Simulation summary

am-InGaZnO$_4$ with a surface OH concentration of 6.9 per nm², surface Ga atom (bonded to 3 O, and to F of the adsorbate; 1.2 Å below the adsorbate-free surface's top heavy atom) beside reacted HF (split into F (on Ga) and H (on O)), coverage = 0.86/nm2 by r2SCAN ΔSCF on r2SCAN+rVV10 geometries (remark: its lab check passed, but had no case like this; one small patch, and a learned potential made the glass; the surface is metastable, as it has a lower form; its calibration, in a metal, may not carry over; other products may be lower) -> Ga 2p3/2 XPS peak position on a binding-energy scale zeroed at the adsorbate-free surface's vacuum level and calibrated with one measured line 1122.36 eV